DFT results

formula & theory & minimum adsorbate–surface C–Pt distance [Å] & longest C–C bond in the adsorbed species [Å] & d_C–O of the adsorbed species [Å] \\
\hline
CH$_2$C(O)CHCHCHCH/Pt(111) adsorption system & rev-vdW-DF2 & 2.05 & 1.53 & 1.22 \\